Computed values

amorphous InGaZnO4 (cooled at 3 K/ps), In atom (bonded to 5 O; 3.80 Å from the defect) at interstitial H (charge -1; as H on metal; nearest metals In at 1.8 Å, Zn at 2.5 Å, Ga at 2.9 Å, In at 3.1 Å and Ga at 3.1 Å) | HSE06 on r2SCAN geometries (remark: such values missed their lab check, which had only other elements; a learned potential made the glass; usually not the lowest form at this charge; includes a lasting rearrangement of the glass) | ¹¹⁵In quadrupolar coupling constant C_Q: -236 MHz